Calculated properties

Compound & Space group & System & Theory & Remark & Result & observed \\
\hline
GaAs (gallium arsenide) & - & - & r²SCAN+D3(BJ)+SOC & doubtful: it includes the strain energy of another functional's geometry & formation energy -0.42 eV per atom & formation enthalpy = -17 kcal/mol (298 K) \\
Cu1 Ni2 Sn1(100) surface & Ama2 & 8.5 Å film & PET-OMat-S (machine-learned potential) & - & surface energy 1.20 J/m² & - \\
rock-salt germanium carbide(001) surface & Fm$\bar{3}$m & 15.2 Å film & r²SCAN+D3(BJ) & - & work function 4.63 eV & - \\
Al3 Ga3 P4 Sb2 & Pmm2 & As substituting for Sb (next to 4 Ga), 1 in 4 & HSE06@PBE & - & calculated widest gap near the Fermi level 1.432 eV; calculated gap between filled and empty levels 1.432 eV & - \\
Hf1 Se6 Ta1 Zr1 & - & Bi substituting for Se (next to 2 Ta and 1 Zr) in a sheet, 1 in 18 & PBE & doubtful: it includes the strain energy of another functional's geometry & substitution energy 2.04 eV & - \\
NbMnP & Pnma & (010) surface, 3.6 Å film & PBE & - & density of states within about 0.2 eV of the Fermi level 0.778 states/eV per atom; spin polarisation near the Fermi level -5.05 %; largest spin moment on one atom 1.954 μB & - \\
Li2 Nb1 O6 Ta1 & R3 & neutral Ta on the Li site (site 1 of 2), 40-atom cell & PBE & - & mean outward shift of the defect site's first shell of neighbours -0.128 Å; largest shift of a host atom 0.332 Å & - \\
Pd4 Se1(001) surface & P$\bar{4}$2$_{1}$c & 5.6 Å film & r2SCAN & - & density of states within about 0.2 eV of the Fermi level 0.803 states/eV per atom & - \\
Cu2In2SeS3 & C2 & Ag substituting for Cu, 1 in 8 & PBEsol & - & lattice constant a 12.55 Å; lattice constant b 5.580 Å; lattice constant c 5.583 Å; mean distance from the doped site to its 4 nearest neighbours 2.506 Å; change in volume per atom 1.684 % & - \\
Al3 As3 Ga1 Sb1(010) surface & Cm & 8.1 Å film & LDA & - & mean distance to the nearest neighbour 2.448 Å; distance between the film's outermost nuclei 7.006 Å; shortest distance between two atoms 2.402 Å & - \\
Hf1 O6 Pb1 Sr1 Ti1 & I$\bar{4}$ & - & MACE-MPA-0 (machine-learned potential) & - & formation energy -3.00 eV per atom & - \\
Al1 Ga1 S3(100) surface & C2/m & 22.7 Å film & revPBE & - & electron affinity 5.14 eV & - \\
W2GeSi3 & Amm2 & - & SevenNet-l3i5 (machine-learned potential) & - & volume 14.1 Å³ per atom & - \\
H1 Sn3 & - & 2D form, with F for the outermost H & HSE06 & - & calculated band gap 0.00 eV & - \\
Ti$_{2}$O (dititanium oxide) & - & (10$\bar{1}$0)-oriented film, about 10 Å thick, with Ge for the outermost Ti & PBEsol+U & - & work function 4.50 eV & - \\
Ru$_{2}$P (diruthenium phosphide) & Fm$\bar{3}$m & (111) slab, 15.8 Å film & r2SCAN & - & surface energy 1.88 J/m² & - \\